When HfNbF₆ (Fm3̄m) ((111) in-plane biaxial strain of +1%) is calculated with r2SCAN meta-GGA, the lattice constant a is 8.276 Å, the density is 4.520 g/cm³, the mean distance to the nearest neighbour is 2.025 Å, the shortest distance from F to its first shell of neighbours is 2.010 Å, the longest distance from F to its first shell of neighbours is 2.128 Å and the strain normal to the (111) plane is -2.223 %.